Calculated properties

Calculations on Mo3NbO8 (space group P2/m, #10) with PBE yield a mean atomic volume of 11.8 Å^3/atom.
Calculations on sudburyite (PdSb) (space group P6_3/mmc, #194) (started as P63/mmc) with PBE yield a unit-cell edge length a of 4.137 Å, a lattice constant c of 5.691 Å, a calculated density of 8.983 g cm⁻³, a ⟨d_NN⟩ of 2.780 Å and a shortest interatomic distance involving Pd of 2.780 Å. Measurements on it find a = 4.07, c = 5.58 Å (NiAs type) and a density of 9.37 g/cm³ (sudburyite, directly measured).
Calculations on YPbPS (space group P4/mmm, #123) (-4.5% biaxial strain in the (001) plane) with MACE-MPA-0 (machine-learned potential) yield a mean atomic volume of 23.0 Å^3/atom.
With PBEsol, we obtain for ordered AlIn0.5Ga0.5O3 (space group P-6m2, #187) (at 6 GPa) an electron effective mass of 0.28 mₑ.
Calculations on Mn2AlNbS6 (space group R3, #146) with PET-OMat-S (machine-learned potential) yield a ΔH_f of -0.77 eV/atom.
With MACE-MPA-0 (machine-learned potential), we obtain for CaPbZr2O6 (space group Pmm2, #25) a mean atomic volume of 15.0 Å^3/atom.
Calculations on alarsite (AlAsO4) (-0.8% uniaxial strain along [0001]) with PBE yield a unit-cell edge length a of 5.151 Å, a lattice constant c of 11.39 Å, a calculated density of 3.157 g cm⁻³, a ⟨d_NN⟩ of 1.724 Å, a min. As–1NN distance of 1.714 Å and a maximum first-shell bond length around arsenic of 1.718 Å. When unstrained AlAsO4 (quartz type (C8), P3121) is measured, a = 5.04 Å. When unstrained AlAsO4 (trigonal, P3121) is measured, the density is 3.25 g/cm³ (298 K).
With PBEsol, we obtain for BaTaS3 (space group P6_3/mmc, #194) (on the lattice of BaTiS3) a ⟨d_NN⟩ of 2.636 Å and a mean distance between the tantalum site and the 6 closest atoms of 2.465 Å.
With PBE, we obtain for CdMnS2 (space group Cm, #8) (-2.4% uniaxial strain along [010]) a total magnetic moment per atom of 0.00 Bohr magnetons per atom.
Calculations on NaSn2As2 (space group R-3m, #166) (+1.2% uniaxial strain along [1-100]) with PW91 yield a density of electronic states g(E) within roughly 0.2 eV on either side of the Fermi level of 0.310 states/eV per atom, a strain energy E_s of 0.329 meV per atom and a σ (uniaxial, tension positive) of 0.328 GPa.
Calculations on In4NPAs2 (space group R3m, #160) (-1.5% uniaxial strain along [0001]) with PBE yield a unit-cell edge length a of 4.152 Å, a lattice constant c of 40.28 Å, a calculated density of 5.418 g cm⁻³, a ⟨d_NN⟩ of 2.463 Å, a min. N–1NN distance of 2.173 Å and a maximum first-shell bond length around nitrogen of 2.449 Å.
With PBEsol, we obtain for HfZrN2 (space group P-6m2) an elastic constant C33 of 557.9 GPa, an elastic constant C44 of 127.7 GPa, a Poisson's ratio (Hill) of 0.249, a polycrystalline P-wave velocity of 6.782 km/s, a polycrystalline transverse sound velocity of 3.922 km/s and a Debye temperature from elastic constants of 572.6 K.
Calculations on Cd2ZnCl6 (space group C2/m, #12) (+0.8% biaxial strain in the (010) plane) with GLLB-SC yield a computed E_gap of 6.05 eV.
Calculations on Fe3Co2Pd (space group P-3m1, #164) with PBEsol yield a total magnetic moment per atom of 2.04 Bohr magnetons per atom.
Calculations on 1T-NbTe2 (space group P-3m1) (+1.12% shear strain between [1-100] and [0001]) with r2SCAN yield a computed E_gap of 0.00 eV. In experiments on unstrained NbTe2 (C2/m), the band gap is 0 eV (a metal, no gap).
Calculations on 2H-CuGaO2 (space group P63/mmc) with PBEsol yield a ΔH_f of -1.41 eV/atom.
With PET-OMAD-S (machine-learned potential), we obtain for ordered Zr0.375Ti0.625Si (space group Pmm2, #25) a ΔH_f of -0.61 eV/atom.
Calculations on a sheet of Mg2SnBr6 with HSE06@PBE yield an electron affinity χ of 3.00 eV.
With PBEsol, we obtain for fluorite-type LuH2 a ΔH_f of -0.74 eV/atom. Experiment gives it a formation enthalpy of -49.5 kcal/mol (from dissociation pressures).
Calculations on TiNbAlC (space group P-3m1) with PBE yield a density of electronic states g(E) within roughly 0.2 eV on either side of the Fermi level of 0.303 states/eV per atom.
Calculations on cubic NbC (-4.5% biaxial strain in the (111) plane, other dimensions held) with MACE-MPA-0 (machine-learned potential) yield a softest optical mode frequency at q = 0 (negative if unstable) of 537.0 cm-1.
Calculations on Ho2Co2In (space group Pbam, #55) with PBE yield a unit-cell edge length a of 7.091 Å, a b lattice parameter of 7.115 Å and a lattice constant c of 3.905 Å.
Calculations on CuSbBr4 (space group P2/m, #10) with PBE yield a computed E_gap of 0.79 eV.
Calculations on Y3AlO6 (space group Cm, #8) (+2.4% biaxial strain in the (001) plane, other dimensions held) with HSE06@PBE yield a computed E_gap of 5.28 eV.
Calculations on Pb5STe4 (space group I4/mmm) with PET-MAD-S 1.6 (machine-learned potential) yield a mean atomic volume of 33.5 Å^3/atom.
Calculations on NiCuAl2 (space group P4/mmm, #123) (+1% biaxial strain in the (001) plane) with MACE-MPA-0 (machine-learned potential) (remark: without LO-TO splitting) yield a highest phonon wavenumber at q = 0 (without LO–TO splitting) of 334 cm-1.
With PBE+D3(BJ), we obtain for stage-2 lithiated graphite (LiC12) (-1.2% uniaxial strain along [1-100]) a density of electronic states g(E) within roughly 0.4 eV on either side of the Fermi level of 0.127 states/eV per atom, a strain energy E_s of 3.906 meV per atom and a σ (uniaxial, tension positive) of -12.05 GPa.
With PBEsol, we obtain for Mg2ZnO3 (space group P-3m1) (+0.5% biaxial strain in the (11-20) plane) an orientationally averaged effective hole mass (harmonic average) of 1.058 mₑ, a strain energy E_s of 0.436 meV per atom and a direction-averaged in-plane stress σ_ip (positive for tension) of 1.764 GPa.
With PBE, we obtain for TiNbAl6 (space group C2/m, #12) (-1% biaxial strain in the (100) plane) a density of electronic states g(E) within roughly 0.2 eV on either side of the Fermi level of 0.304 states/eV per atom.
With PBE, we obtain for ordered ZnS0.5Se0.5 (space group P3m1, #156) (-1% uniaxial strain along [11-20]) a strain energy E_s of 0.607 meV per atom and a σ (uniaxial, tension positive) of -0.808 GPa.
With PBE, we obtain for Co2InGe6 (space group P4/mbm, #127) a ΔH_f of 0.08 eV/atom.
Calculations on CoFePt2Ni4 (space group Pmmm, #47) (+1.6% biaxial strain in the (001) plane) with PBE yield a density of electronic states g(E) within roughly 0.2 eV on either side of the Fermi level of 1.191 states/eV per atom, a spin polarization around the Fermi energy of -66.12 % and a largest single-site spin moment (m_max) of 2.916 μ_B.